| Formula | Space group | Method | r2SCAN refractive index | Optical birefringence from the r2SCAN functional |
|---|---|---|---|---|
| Ti6Sn7O26 | C2/c | r2SCAN, on the structure from r2SCAN, of the electrons alone, at long wavelengths | 2.234 | 0.018 |
| ordered Ge$_{0.9}$Si$_{0.1}$ | No. 82 | r2SCAN, on the structure from r2SCANh, of the electrons alone, at long wavelengths | 3.975 | 0.000 |